Mg5Zr (C2/m) / r²SCAN / Fermi-level density of states: 0.47 per eV per atom
Ca2SiS4 (Fddd) / r²SCAN / distance between the nearest silicon and sulfur atoms: 2.13 Å / distance between the nearest calcium and sulfur atoms: 2.81 Å
La4P3Te (P6_3/mmc) / r2SCAN+rVV10 / atomic volume: 29 Å^3/atom
Ba2MnPd3As4 (P-4m2) / r²SCAN / atomic volume: 21 Å^3/atom
UCo (I213) / r²SCAN / unscreened Drude ħω_p: 1.46 eV / lowest plasmon energy: 15.93 eV / percentage of solar radiation absorbed by an opaque slab: 36 % / T_vis of a 10 nm film: 9 % / avg. Im ε_inter for λ from 800 to 2500 nm: 62
Y3ScAg2 (P4/mmm) / r²SCAN (remark: With all its spins parallel, the crystal lies 25 meV per spin above this order in r2SCAN, which is far more than in the model. So its spins don't follow the model, and none of these values can be relied on) / Weiss temperature: 601 K / spin-wave bandwidth: 361 meV
CrFe5Rh6 (Immm) / r²SCAN / Fermi-level density of states: 0.49 per eV per atom
HfNiIrPt (Pmmm) / r²SCAN / reflectivity for light of wavelength 450 nm: 60 % / reflectivity for light of wavelength 550 nm: 53 % / reflectivity for light of wavelength 633 nm: 53 % / reflectivity for light of wavelength 650 nm: 53 %
VPd12Sn3 (P4/mmm) / r²SCAN / heat of formation: -0.4 eV atom⁻¹
SrPdAl3 (Pnma) / r²SCAN / interband ε2 at 3 eV: 13 / interband ε2 at 5 eV: 5.3
ScNi2In (P6_3/mmc) / r²SCAN / reflectivity for light of wavelength 450 nm: 44 % / reflectivity for light of wavelength 550 nm: 45 % / reflectivity for light of wavelength 633 nm: 48 % / reflectivity for light of wavelength 650 nm: 49 %
WOI3 (P4_2/mnm) / r2SCAN+U+rVV10 / heat of formation: -0.7 eV atom⁻¹
TiAg2Zn4 (Cmmm) / r²SCAN / 400–700 nm absorption cross section per volume of a sphere in water in the small-particle limit: 10 μm²/μm³ / 700–1350 nm absorption cross section per volume of a sphere in water in the small-particle limit: 4.2 μm²/μm³
Na2BaTa2O7 (I4/mmm) / r²SCAN / hole effective mass mh* in the (001) plane: 2.2 m₀ / mh* along c: 18 m₀
MgSbSe2Br (C2/m) / r2SCAN+rVV10 shifted to the HSE06 gap / calculated absorption edge offset above Eg: 0.14 eV / photon energy at which the direct absorption coefficient reaches 10 μm⁻¹: 2.82 eV / linear absorption coefficient (direct transitions, 589 nm): 0.00 per μm / ideal solar cell efficiency for a 0.5 μm thick absorber with direct absorption only: 13.6 %
CoRhPt (I4mm) / r²SCAN / Co 3d partial density of states at the Fermi level per eV per Co atom: 0.65 / Rh 4d partial density of states at the Fermi level per eV per Rh atom: 0.65 / Pt 5d partial density of states at the Fermi level per eV per Pt atom: 0.39
LaRuRhSi2 (I-4m2) / r²SCAN / main component Vzz of the EFG tensor at La: -11.8 ×10²¹ V/m² / lanthanum electric field gradient (EFG) asymmetry parameter: 0.00 / La NQCC (absolute value): 58.8 MHz / highest-frequency La NQR line: 12.6 MHz / main component Vzz of the EFG tensor at Rh: 1.69 ×10²¹ V/m² / rhodium electric field gradient (EFG) asymmetry parameter: 0.00
ZrTi5C6 (C2/m) / r²SCAN / unscreened Drude ħω_p: 3.65 eV / lowest plasmon energy: 11.27 eV / percentage of solar radiation absorbed by an opaque slab: 49 % / T_vis of a 10 nm film: 27 % / hyperbolic bandwidth: 0.00 eV / avg. Im ε_inter for λ from 800 to 2500 nm: 26
La3Pd7Ga2 (I4/mmm) / r²SCAN / 400–700 nm absorption cross section per volume of a sphere in water in the small-particle limit: 15 μm²/μm³ / 700–1350 nm absorption cross section per volume of a sphere in water in the small-particle limit: 6.9 μm²/μm³
NaYTe2 (R-3m) / r2SCAN+rVV10 / distance to the convex hull: 0.0 meV atom⁻¹ / cohesive energy per atom: 4.20 eV atom⁻¹ / theoretical density: 4.89 g/cm³ / energy of formation including the spin-orbit interaction: -1.569 eV atom⁻¹
Ra2MgP2 (Cmc2_1) / r2SCAN+rVV10 / heat of formation: -1.1 eV atom⁻¹
ScZrCoRu (P4mm) / r²SCAN (remark: metallic, and in good metals electrons carry most of the heat) / Pugh's ductility index (B/G): 1.89 / vl: 5.67 km/s / transverse speed of sound: 3.16 km/s / Debye-averaged speed of sound: 3.52 km/s / Debye temp.: 412 K / minimum lattice thermal conductivity: 1.0 W m-1 K-1
C16H18Cu3N2O18P4 (P-1) / r2SCAN+rVV10 / first-order pressure coefficient of the electronic gap: 44.5 meV/GPa / calculated bandgap volume deformation potential αV: -0.98 eV / calculated derivative of the smallest direct gap with respect to ln V: -0.98 eV / logarithmic volume derivative of the magnetic moment: -0.02 / bulk modulus: 22.1 GPa
VCoNiIr (Pmmm) / r²SCAN / unscreened Drude ħω_p: 4.32 eV / minimum Drude plasma frequency over polarization directions: 4.22 eV / lowest plasmon energy: 23.95 eV / plasmonic quality factor −ε1/ε2 at 633 nm: 0.03 / percentage of solar radiation absorbed by an opaque slab: 33 % / T_vis of a 10 nm film: 8 %